Simulation summary

Within r2SCAN, HfN (space group No. 194) (remark: doubtful) is found to have a ⟨vF⟩ of 5.530 10⁵ m/s.

In (space group No. 221) was studied in PBEsol (remark: doubtful), where its ⟨vF⟩ equals 13.47 10⁵ m/s.

CsCl-type SnSb was studied in PBEsol (remark: doubtful), where its ⟨vF⟩ equals 12.23 10⁵ m/s.

LiIr (space group No. 187) was studied in SCAN, where its ⟨vF⟩ equals 4.465 10⁵ m/s.